Calculated properties

formula; space group; method; remark; energy of formation [eV/atom]
Fr2CuF5; P4/mmm; DFT (PBEsol); doubtful; -2.12
ordered Cs₀.₂₅Li₀.₇₅NbS₃; Im-3; TM; doubtful: it includes the strain energy of another functional's geometry; -1.01
BaMnP₂Se₈; P-3; r2SCAN meta-GGA; -; -0.61
SrMg₂Pt; Cmcm; PET-MAD-S 1.6 (machine-learned potential); -; -0.65